DFT results

formula	space group	theory	remark	frequency of the lowest Γ-point optical mode (negative values denote imaginary frequencies) [cm-1]
NbSn2O6	P-3m1	MACE-MPA-0 (machine-learned potential)	doubtful: it relaxed to a cell whose proportions differ from the given one's by over 8%	75.40